Computed values

- C9H16BNS (space group Cc, monoclinic): r2SCAN+rVV10 m_e* 5.40 m_e
- C6H8AgBF4N4 (space group P-1, triclinic): r2SCAN+rVV10 m_e* 2.40 m_e
- FrY5S8 (space group C2/m, monoclinic): r2SCAN+rVV10 m_e* 0.70 m_e
- NaCuMnSe2 (space group P3m1, trigonal): DFT (r2SCAN) m_e* 0.24 m_e
- Li3FeO4 (space group P2/c): r2SCAN+U m_e* 6.90 m_e
- NpH2Br8 (space group C2/m, monoclinic): r2SCAN+rVV10 m_e* 5.60 m_e
- TbBiCl6 (space group C2): r2SCAN+rVV10 m_e* 6.90 m_e
- C15H15AsMoO3Si (space group P-1, triclinic): r2SCAN+rVV10 m_e* 12.00 m_e
- Tl2NiO4 (space group Ima2, orthorhombic): r2SCAN+U m_e* 0.14 m_e
- Cu2WTe4 (space group I-42m, tetragonal): r2SCAN+rVV10 m_e* 1.10 m_e
- MgBe2N2 (space group P-3m1, trigonal): DFT (r2SCAN) m_e* 0.61 m_e
- Sr8As3PBr4 (space group R-3m, rhombohedral): r2SCAN+rVV10 m_e* 0.45 m_e
- NaMg2TiF8 (space group Cmmm, orthorhombic): r2SCAN+U m_e* 35.00 m_e
- Pb4SnSe5 (space group R-3m, rhombohedral): r2SCAN+rVV10 m_e* 0.15 m_e
- MgGa2S4 (space group C2/c, monoclinic): DFT (r2SCAN) m_e* 0.30 m_e
- C6H3Cl2OTl (space group P21/c, monoclinic): r2SCAN+rVV10 m_e* 2.00 m_e
- BaCdPF (space group P4/nmm, tetragonal): DFT (r2SCAN) m_e* 0.30 m_e
- TlCuHfSeS2 (space group Cmcm, orthorhombic): DFT (r2SCAN) m_e* 0.72 m_e
- LiMo2O4 (space group C2/c): r2SCAN+U m_e* 15.00 m_e
- MnAl6Si4O19 (space group P21/m, monoclinic): r2SCAN+U m_e* 27.00 m_e
- Ac4Al3VO12 (space group Im-3m, cubic): r2SCAN+U m_e* 20.00 m_e
- Ag4TeO5 (space group I4/m, tetragonal): DFT (r2SCAN) m_e* 0.42 m_e
- Ca2FeN2 (space group C2/m, monoclinic): DFT (r2SCAN) m_e* 1.10 m_e
- PbNi(SeO3)2 (space group Cmc21, orthorhombic): r2SCAN+U m_e* 4.90 m_e